[DFT (PBEsol)] rutile MoO2 (P42/mnm): D(E) averaged from about 0.2 eV below to about 0.2 eV above EF = 0.535 states/eV per atom, DOS spin polarization near EF = 36.51 %, highest spin magnetic moment among all atomic sites = 1.665 Bohr magnetons
[HSE03] cubic O3PbV (Pm-3m, No. 221), ferromagnetic order: theoretical energy gap = 0.00 eV
[DFT (PBEsol)] CdSnCu2O4 (Imm2) (remark: not the ground state): D(E) averaged from about 0.2 eV below to about 0.2 eV above EF = 0.371 states/eV per atom, DOS spin polarization near EF = -16.02 %, highest spin magnetic moment among all atomic sites = 0.411 Bohr magnetons
[r²SCAN+rVV10] Mo3Se8W (Pmm2, No. 25), +1.5% biaxial strain parallel to (010), zero out-of-plane strain: harmonic average of the effective mass of holes over crystal directions = 0.789 m_e
[DFT (PBE)] Ba3CdO9Ta2 (P-3m1, No. 164) (remark: doubtful): harmonic average of the effective mass of holes over crystal directions = 1.373 m_e
[GW (G₀W₀@PBE)] AlAs, [110]–[001] shear strain: +4.5%: theoretical min. direct gap = 2.444 eV [experiment: unstrained AlAs (cubic, F-43m): smallest direct gap = 2.95 eV]
[HSE06@PBE] Mg5ZnO6 (P31m), +3% biaxial strain in the (10-10) plane: theoretical min. direct gap = 4.556 eV
[MS2] MoS2Se2Ta, freestanding sheet: theoretical energy gap = 0.00 eV